DFT results

Al2CaTe4 (P4/nbm, No. 125) by PBEsol -> lowest optical-branch frequency at the BZ center (negative for an imaginary mode) 51.08 cm^-1
Al2GaY (P4/mmm, No. 123), Sn dopant on an Al site, 1 in 16 by LDA (remark: doubtful: it includes the strain energy of another functional's geometry) -> energy of substitution 0.16 eV
Mn3Co4Al (I4/mmm), neutral Co-on-Al antisite, 32-atom cell by PBEsol+DMFT -> largest lasting magnetic moment of any d shell in the paramagnetic regime 3.265 Bohr magnetons, maximum instantaneous local moment of a d shell 3.482 Bohr magnetons
V3Cr2Al2 (R-3m), neutral Al-on-V antisite (next to 6 Al, 4 Cr and 4 V), 28-atom cell by PBEsol -> density of states N(E) averaged over approximately E_F ± 0.4 eV 0.880 states/eV per atom, spin polarization ratio near the Fermi energy 2.13 %, total spin magnetic moment of the cell 5.519 Bohr magnetons, largest single-site spin moment (m_max) 1.163 Bohr magnetons